DFT results

Compound  Space group  System  Functional  Remark  Result
InGaAl2O6  R3  neutral interstitial Li (Li_i), 40-atom supercell  DFT (PBE)  -  calculated max. energy gap near E_F 2.987 eV; calculated HOMO-LUMO gap 0.000 eV
WTeCr2O12  P4  -  PET-MAD-S 1.6 (machine-learned potential)  -  volume per atom 12.2 Å³ per atom
Si5GeN8  R-3m  -  DFT (PBE)  -  highest Γ-point phonon frequency of the simulation cell 908.0 cm-1; mixing energy relative to Ge3N4 and Si3N4 in the Fd-3m structure 38.64 meV per atom
Mg2Zn2SeTe3  Pmm2  -  DFT (PBE)  -  harmonic average of the effective mass of holes over crystal directions 0.550 m_e; G_Hill 17.04 GPa; Young's modulus (Voigt–Reuss–Hill average) 44.86 GPa; highest Γ-point phonon frequency of the simulation cell 276.6 cm-1
germanium monosulfide  -  2D form  DFT-LDA  -  ionisation energy 4.80 eV
NaBiSSe  R3m  (11-20) surface, 4.1 Å film  HSE06@PBE  -  calculated band gap E_g 2.92 eV
Sr2HfZrN4  C2/m  (010) surface, 5.0 Å thick  PET-OMAD-S (machine-learned potential)  -  surface energy σ 1.91 J/m^2
MgCdZn2O4  Amm2  (010) surface, 11.8 Å film  CHGNet 0.3.0 (machine-learned potential)  -  surface energy σ 1.72 J/m^2
BiSb3Se2Te4  Cm  2D form, 1 ML  PBE+D3(BJ)  -  ΔH_f -0.13 eV per atom
Fe2CoNi  Pmmm  -  DFT (PBE)  doubtful: it includes the strain energy of another functional's geometry  ΔH_f 0.00 eV per atom
Ba4I7Cl  Pm  -  r2SCAN meta-GGA  -  volume per atom 41.3 Å³ per atom
Al5P3Sb2  I-4m2  (100) surface, 8.1 Å film  r2SCAN meta-GGA  -  ionisation energy 5.13 eV